Calculations on the reaction IrH(CO)4* → Ir(CO)4* + H* on Ir(111) precovered with 7.8 O per nm² (1.03 nm² cell) with rev-vdW-DF2 (remark: the layer rearranges into a higher form than its reference, and a lower one may exist) yield a breaking Ir-H bond distance at the TS of 2.26 Å, an imaginary frequency of the transition state (magnitude, rigid slab) of 112 cm⁻¹, a net QTAIM charge on the adsorbate in the transition state of 0.05 e and a zero-point energy contribution to the forward activation barrier of -0.03 eV.